According to rev-vdW-DF2, Pd/β-Si$_3$N$_4$(0001) (single adatom, clean surface) (remark: the same calculation in r2SCAN+rVV10 missed its lab check on barriers; the surface is metastable, as it has a lower form) has a lowest hopping diffusion barrier of 2.003 eV. According to rev-vdW-DF2, an isolated Mg adatom on TiN(111) with O adsorbed at full coverage on the would-be N sites of the next layer (remark: the same calculation in r2SCAN+rVV10 missed its lab check on barriers; an idealized termination) has a lowest hopping diffusion barrier of 0.611 eV.